First-principles data

Si2N2O (Cmc21), F-vacancy pair (F_O–V_N), charge -1, spin 1/2, about C1 symmetry, nucleus: Si with 1 O at 1.63 Å and 3 N at 1.72 to 1.73 Å, 2.99 Å from the atom with the most spin | HSE06 (remark: the isotropic part lacks core polarization) | ²⁹Si HFC Axx (principal value of smallest magnitude): -30.9 MHz | ²⁹Si hyperfine parameter A2 (principal values ordered by magnitude): -31.0 MHz | largest-magnitude principal component of A(²⁹Si): -36.9 MHz
amorphous Ga-Zn oxide (Ga:Zn = 1:5), Ga atom (neighbours O at 1.86, 1.86 and 1.87 Å; nearest metal Zn at 2.96 Å; 1.63 Å from the defect) with the most spin in its sphere at an O vacancy (charge +1; the missing O was bonded to 2 Ga and 1 Zn; nearest metals Ga at 1.6 Å, Zn at 2.0 Å, Ga at 2.9 Å, Zn at 3.0 Å and Ga at 3.4 Å) | r2SCAN (remark: not checked against measurements; a learned potential made the glass; this method's Ga and In couplings were 30 to 70% too small in two measured radicals; the isotropic part lacks core polarization; this form is never the stable one in HSE06) | ⁶⁹Ga Fermi-contact hyperfine constant: 1926 MHz | principal value of A(⁶⁹Ga) with the smallest magnitude: 1856 MHz | principal value of A(⁶⁹Ga) with the second-largest magnitude: 1859 MHz | largest-magnitude principal component of the gallium-69 hyperfine interaction: 2065 MHz
gaseous CrI3, name: chromium triiodide | r²SCAN-D4//ωB97X-D3(BJ) (remark: not checked against measurements; includes a large, rough spin-orbit shift; an electronic state is unsure) | VIE: 8.36 eV
Au adatom on free-standing single-layer hexagonal BN with a four-atom vacancy (one N plus its three nearest neighbours) and 6 O-substituted rim atoms | r²SCAN+rVV10 (remark: not checked against measurements) | trans-sheet penetration energy barrier measured from the as-landed position: 1.08 eV
the reaction CH3CCHCCH* → CH2CCHCCH* + H* on Al/Ir-terminated IrAl(110) | harmonic transition-state theory on rev-vdW-DF2 (remark: this method missed its lab check on barriers) | log₁₀ of the forward rate constant kf (s⁻¹) at 200 °C: 3.6 | log₁₀ of the forward rate constant kf (s⁻¹) at 300 °C: 5.0 | log₁₀ of the forward rate constant kf (s⁻¹) at 400 °C: 6.1 | log10 of the reverse rate coefficient in s⁻¹ per surface site at 300 °C, for unit coverages of the reacting species: 5.5
wurtzite AlN, N antisite on the Al site (N_Al), charge +1, spin 1/2, about Cs symmetry, nucleus: N with 1 N at 1.44 Å and 3 Al at 1.98 to 2.11 Å, 1.44 Å from the atom with the most spin | r²SCAN on HSE06 geometries | ¹⁴N quadrupole coupling constant e²qQ/h: 5.99 MHz | Voronoi spin population of the atom: 0.060 electrons
gaseous WF5(OiPr), name: pentafluoro(isopropoxo)tungsten | binary-encounter-Bethe (BEB) theory on Hartree-Fock orbitals with an ωB97M-V threshold (remark: not checked against measurements; Hartree-Fock's electronic state may differ from DFT's) | total ionization cross section at an incident electron energy of 100 eV: 16.0 Å² | total ionization cross section at an incident electron energy of 200 eV: 14.3 Å² | total ionization cross section at an incident electron energy of 500 eV: 9.23 Å² | total ionization cross section at an incident electron energy of 1000 eV: 5.82 Å²
rutile TiO2 with 2 Ti replaced by Sb and 2 O by N in a supercell of 8 formula units, Imm2 symmetry, lowest in energy of the configurations tested, relaxed at zero stress | LDA (remark: not checked against measurements) | theoretical band gap: 1.1 eV
AlLi (Fd-3m), N interstitial defect (N_i) | r²SCAN + defect scattering theory (remark: not checked against measurements; another form has nearly the same energy) | Δρ0/c in the dilute limit: 90.5 μΩ cm per at.%
solute HCN in liquid H2O, singlet, protonated at C; ligand, in any protonation state: cyanide | B3LYP-D4/C-PCM with no outer waters | harmonic wavenumber of the highest-frequency mode: 3389 cm⁻¹
initially clean bixbyite Y2O3(111) with 4.6 O atoms per nm² each replaced by 2 Cl, surface unit cell of 1.94 nm² | rev-vdW-DF2//r²SCAN+rVV10 (remark: a rebuilt layer, which a real surface needn't reach) | surface-modification-induced change in vacuum level relative to the electrostatic potential at the slab center: 1.18 eV
Al7BN8 (Cm), Ta-on-B substitution (Ta_B), alloy with ordered site occupancies | HSE06 | d_min(Ta–N), q = +2: 1.94 Å | Ta dopant offset from the lattice site at q = +2: 0.15 Å | d_min(Ta–N), q = +1: 1.98 Å | Ta dopant offset from the lattice site at q = +1: 0.30 Å | d_min(Ta–N), q = 0: 2.07 Å | Ta dopant offset from the lattice site at q = 0: 0.37 Å
the transition state of the gas-phase silylation Ir(Me-amd)(CO)2 + SiH4 → Ir(SiH3)(CO)2 + HMe-amd, singlet path, step 2 of 2; HMe-amd: N,N'-dimethylacetamidine, Me-amd: N,N'-dimethylacetamidinate | ωB97X-D3(BJ) | H–N separation for the bond created by the reaction: 1.60 Å | MBO(H–N) for the bond formed during the reaction: 0.19
hcp Co (P63/mmc), interstitial F, in the lowest form on its migration path | RPBE | local magnetic moment on the solute atom: 0.1 μ_B | defect-induced change in total magnetic moment: 0.6 μ_B
gas-phase dissociative ionization e⁻ + LaCl2(OMe) → LaCl(OMe) + Cl⁺ + 2 e⁻ | ωB97M-V//ωB97X-D3(BJ) (remark: not checked against measurements) | minimum energy thermochemically required for the reaction at 0 K: 18.39 eV
diamond cubic Si, Os interstitial defect (Os_i), total magnetization (μB): 1 for q = +1, 2 for q = 0 | r2SCAN (remark: such barriers missed their lab check, and real ones can be far lower) | non-radiative hole-capture barrier by Marcus theory, starting from charge state 0: 0.19 eV
gas-phase dissociative electron attachment e⁻ + RhCp(CO)(py) → Rh(CO)(py) + Cp⁻, py: pyridine | PBE0-D3(BJ)//ωB97X-D3(BJ) (remark: not checked against measurements; an electronic state is unsure) | minimum energy thermochemically required for the reaction at 0 K: 1.22 eV
an isolated pair of neutral Ca and Ta atoms, lowest electronic state found, spin-unrestricted | scalar-relativistic Hartree-Fock (remark: unlike r2SCAN's) | excess of α over β electrons at an interatomic distance of 1 Å: 3 | excess of α over β electrons at an interatomic distance of 1.3 Å: 5 | excess of α over β electrons at an interatomic distance of 1.4 Å: 5 | excess of α over β electrons at an interatomic distance of 1.5 Å: 5 | excess of α over β electrons at an interatomic distance of 1.6 Å: 5
N_O defect in a-In-Ga-O (In/Ga = 1/5), on a fourfold-coordinated O site with Ga (1.91, 2.06, 2.07 Å) and In (2.33 Å) neighbors in the pristine host | r2SCAN (remark: a learned potential made the glass; not checked against measurements, and a related check on crystals missed; the RPA puts such levels lower in energy; one site in one model) | (+/-) transition level below the conduction band: 1.43 eV
gas-phase dissociation ZnEt(NiPr2)⁺ → ZnEt + NiPr2⁺ (rearranged) | ωB97M-V//ωB97X-D3(BJ) (remark: not checked against measurements) | dissociation energy D_0: 1.16 eV
Zn+V co-substituted AlN in the zinc blende structure (cation site fractions: Zn 25%, V 12.5%), relaxed lattice parameters and positions (zero stress), one Al30Zn12V6N48 SQS, no configurational averaging | PBEsol (remark: not checked against measurements) | energy relative to the wurtzite-type (B4) structure: 30.9 meV per formula unit
the reaction HCl* → Cl* + H* on Rh(111) precovered with 7.9 CO per nm², 1.01 nm² cell | harmonic transition-state theory on r²SCAN+rVV10//rev-vdW-DF2 (remark: the same calculation in rev-vdW-DF2 missed its lab check on clean surfaces' barriers; the slab's lower magnetic state isn't used) | log₁₀ of the forward rate constant kf (s⁻¹) at 200 °C: 12.0 | log₁₀ of the forward rate constant kf (s⁻¹) at 300 °C: 12.2 | log₁₀ of the forward rate constant kf (s⁻¹) at 400 °C: 12.3 | log10 of the reverse rate coefficient in s⁻¹ per surface site at 300 °C, for unit coverages of the reacting species: 3.9
CH3F(ads) on Si-terminated TiSi2(111), C54 phase | rev-vdW-DF2 (remark: this method missed its lab check) | binding energy to the surface (negative if bound): -0.19 eV | formation energy referenced to gas-phase CH4, HF and H2: 0.92 eV
gas-phase reaction AsMeCl2 → AsCl2 + Me | a collision-limit estimate on PBE0-D3(BJ) (remark: not checked against measurements) | maximum possible log10 k∞ at 200 °C, k∞ in s⁻¹: -10.3 | maximum possible log10 k∞ at 300 °C, k∞ in s⁻¹: -5.3 | maximum possible log10 k∞ at 400 °C, k∞ in s⁻¹: -1.9
amorphous multicomponent oxide with In, Ga and Zn cations in a mole ratio of 1:3:6, Zn atom (neighbours O at 1.95, 1.97, 1.98, 2.16 and 2.34 Å; nearest metal Ga at 2.88 Å; 4.8 Å from the defect) at an O vacancy (charge +1; the missing O was bonded to 1 In, 1 Ga and 1 Zn; nearest metals Ga at 2.1 Å, In at 2.1 Å, Zn at 2.5 Å, Zn at 3.2 Å and Ga at 3.4 Å) | r2SCAN (remark: not checked against measurements; a learned potential made the glass; the isotropic part lacks core polarization; this form is never the stable one in HSE06) | ⁶⁷Zn isotropic hyperfine parameter A_iso: 18.7 MHz | smallest-magnitude principal value of the ⁶⁷Zn hyperfine tensor: 18.2 MHz | intermediate-magnitude principal value of the ⁶⁷Zn hyperfine tensor: 18.4 MHz | ⁶⁷Zn hyperfine principal value (largest in magnitude): 19.4 MHz
the aqueous cleavage of the Si-O bond of SiF3-OSO2OH (a cluster model of SiO2 in sulfuric acid) by HF with H3O⁺, 3 further explicit waters, etchant at 1 mol/L, its parts already together, associative path | r²SCAN-D4/SMD//B3LYP-D4 (remark: this method missed its lab check) | largest free energy barrier at 25 °C measured from the reactants or any preceding minimum: 17.4 kJ/mol | log10(k_Eyring/s⁻¹) per bond at 25 °C with 1 mol/L pre-associated etchant: 9.8
surface reaction Al(C2H5)(ads) + H(ads) → Al(ads) + C2H6(ads) on Al/Co-terminated CoAl(110) | harmonic transition-state theory on rev-vdW-DF2 (remark: this method missed its lab check on barriers) | log10 k_fwd (s⁻¹ per site, unit coverages) at 200 °C: -7.2 | log10 k_fwd (s⁻¹ per site, unit coverages) at 300 °C: -3.7 | log10 k_fwd (s⁻¹ per site, unit coverages) at 400 °C: -1.3 | log10 of the reverse rate coefficient in s⁻¹ per surface site at 300 °C, for unit coverages of the reacting species: 3.8
amorphous Al2O3 with 7.2 OH per nm², reaction [C2H3O2]* + Ru(EtCp)2 → EtCp* + [C2H3O2]Ru(EtCp)* (Ru(EtCp)2 = bis(ethylcyclopentadienyl)ruthenium) at a full inhibitor layer of acetic acid (bound by AcOH + OH* → C2H3O2* + H2O; 5.4 per nm²), 1.11 nm² cell, gas at 10 Pa | transition-state theory on HSE06-D3(BJ)//r²SCAN+rVV10 (remark: not checked against measurements; from a constrained structure, not a true saddle; one patch of a glass that a learned potential made; the reference layer relaxed to a lower form; the slab has a lower form; with estimated vibrations) | log10 of the reactive uptake coefficient at 250 °C: -52.2
benzene adsorbed on bare CoSi2(111), ending in a Si-Co-Si trilayer, adsorbed without dissociation, 0.91/nm² | r²SCAN+rVV10 | Bader charge on the adsorbate (net, positive for electron loss): -1.96 e | ΔΦ: -1.32 eV
solid Ta(C7H7)(C5H4Me) (C7H7 has SMILES C1=CC=C[CH-]C=C1), P21/c molecular crystal with 4 formula units in the primitive unit cell | r²SCAN-D4//rev-vdW-DF2 (remark: the same calculation in rev-vdW-DF2 missed its lab check on differences between like compounds) | sublimation energy excluding zero-point and thermal contributions: 93.4 kJ/mol | ΔH_subl at 298 K (est., static energy less 2RT): 88.4 kJ/mol | D4 vdW part of the vibrationless sublimation energy: 55.1 kJ/mol
3C-SiC, Ge-on-C substitution (Ge_C) | HSE06 | (+/0) donor level above the valence band: 0.43 eV | (+/0) donor level below the conduction band: 1.79 eV
gaseous MoOS2⁺, doublet, rearranged, cation of: oxodisulfidomolybdenum | ωB97X-D3(BJ) | Mo–O separation: 1.628 Å | distance between the closest pair of molybdenum and sulfur atoms: 2.297 Å